DFT results

At the HSE level, CuCd2GaS4 (P2) shows a computed smallest direct band-gap energy E_g,dir of 1.32 eV and a computed E_g^SOC of 1.32 eV.

According to PBE0, Sc5W2O12 (C2/m) has a computed smallest direct band-gap energy E_g,dir of 2.35 eV and a crystal density of 5.99 g/cm³.